According to HSE06, Zn on Hf's site near the interface of amorphous HfO2 on amorphous InGaZn4O7 (1.0 Å into the amorphous HfO2 from interface 2, at a site bonded to 7 O) (remark: one site in one model; a metastable level; includes a wider rearrangement of the stack; involves a charge at which the stack's own anions bond to each other; this method missed its lab check; includes rebonding) has a vertical level above valence band of amorphous InGaZn4O7 (charge +1 to 0) of 2.96 eV, a relaxation energy after the vertical transition (charge +1 to 0) of 1.60 eV and a mass-weighted displacement ΔQ between the charge states (+1/0) of 10.9 amu^½ Å.
According to HSE06, interstitial O near the interface of amorphous Al2O3 on amorphous InGaZn4O7 (6.7 Å into the amorphous InGaZn4O7 from interface 1, bonded to 2 O at charge +2, bonded to 1 Ga + 1 In + 2 Zn at charge -2) (remark: one site in one model; a metastable level; the glass itself may hold the carrier; this method missed its lab check; includes rebonding) has a vertical level above valence band of amorphous InGaZn4O7 (charge +1 to 0) of 2.69 eV, a relaxation energy after the vertical transition (charge +1 to 0) of 1.85 eV and a mass-weighted displacement ΔQ between the charge states (+1/0) of 15.6 amu^½ Å.